DFT results

Crystal; Case; Method; Remark; Lasting energy change (of the relaxed slab and whatever left it, at rest, over the untouched slab and the free projectile) [eV]
Si(100)-(2×1), with one Cl on each dimer atom; one impact of a neutral 25 eV He atom, incident along the normal, aimed at a point 0.1 Å from the highest Si atom, on a line that passes 0.75 Å from Cl 1.9 Å above the top and 0.10 Å from Si at the top, slab at 0 K; r2SCAN+rVV10 on r2SCAN geometries; "not checked against measurements; one trajectory, not a mean"; 3.86
α-quartz SiO2(0001) with 9.7 geminal silanols per nm², after 6.3 exchanges per nm² of OH for F; one impact of a neutral 50 eV Ar atom, incident along the normal, aimed at a point 0.1 Å from the highest Si atom, on a line that passes 1.10 Å from F 0.1 Å above the top and 1.50 Å from O 0.4 Å below the top, slab at 0 K; RPBE on r2SCAN geometries; "not checked against measurements; one trajectory, not a mean"; 6.99